DFT results

When the VN (100)–WSe2 monolayer interface is calculated with r2SCAN+rVV10 with HSE06 band edges (remark: this method failed a lab check: a barrier's change between two contacts, against spectra), the electron barrier height is 0.437 eV and the hole barrier height is 1.313 eV.
We ran r2SCAN+rVV10 on Pmmm KAuO2 (011) deposited on F-43m TbNiSb (110) and found that its work of separation per unit area is 1.72 J/m², its shortest film–substrate distance is 2.08 Å and its interface dipole potential step ΔV is 0.33 eV.
When a-Ga2O3 on top of 3C-SiC is calculated with dielectric-dependent PBE0 (remark: a learned potential made the glass; this method failed its lab check), the theoretical E_g of the dielectric is 4.686 eV.
When I-42d CdSnAs2 (100)/F-43m CuI (100), lattice match 2 is calculated with HSE06 (remark: not checked against measurements), the ΔE_v (CdSnAs2 relative to CuI) is 0.64 eV and the ΔE_c (CdSnAs2 relative to CuI) is -1.72 eV.
When I4/mcm Ta2B(211) on P3221 SiO2(01-11) is calculated with r2SCAN+rVV10 with HSE06 band edges (remark: this method failed a lab check: a barrier's change between two metals on one substrate), the electron barrier height is 2.76 eV and the hole barrier height is 5.10 eV.
When Pm-3m HfIr3(110) on P-4m2 AlGaAs2(100) [zincblende (110)] is calculated with r2SCAN+rVV10, the shortest film–substrate distance is 2.30 Å and the interface dipole potential step ΔV is 0.21 eV.
When the Fm-3m NdSe (100)/I4/m Ba2CaWO6 (110) contact is calculated with r2SCAN+rVV10 with HSE06 band edges (remark: this method failed a lab check: a barrier's change between two metals on one substrate; 4f levels left out), the electron barrier height is 0.13 eV and the hole barrier height is 4.12 eV.
We ran r2SCAN+rVV10 with HSE06 band edges on Ru(0001) on CuAlO2(01−12) (delafossite structure) and found that its electron barrier height is 1.73 eV.
We ran r2SCAN+rVV10 on Pnma Ni3B (010) deposited on F-43m BeTe (110) (remark: this method failed a lab check: work of separation) and found that its work of separation per unit area is 2.28 J/m².
When the Pnma Nb2C (100)/I-4 BAsO4 (100) contact is calculated with r2SCAN+rVV10 with HSE06 band edges (remark: this method failed a lab check: a barrier's change between two metals on one substrate), the electron barrier height is 1.69 eV and the hole barrier height is 5.06 eV.
We ran r2SCAN on a crystalline Ti3AlN4/a-HfO2 stack (remark: a learned potential made the glass) and found that its workfunction of the detached gate metal is 2.452 eV and its unrelaxed work of separation is 2.081 J/m².
When F-43m InSb(110) on Fd-3m Ag2MoO4(110) is calculated with r2SCAN+rVV10 with HSE06 band edges, the ΔE_v (InSb relative to Ag2MoO4) is 2.06 eV and the ΔE_c (InSb relative to Ag2MoO4) is -1.34 eV.